DFT results

crystal; space group; case; method; RPBE equilibrium volume [Å³ per atom]; RPBE enthalpy of formation ΔHf at 0 K [eV/atom]; maximum local magnetic moment (RPBE) [μ_B]
CaFe3Al9; C2/m; compare: mixture; RPBE; 15.64; -0.294; 1.55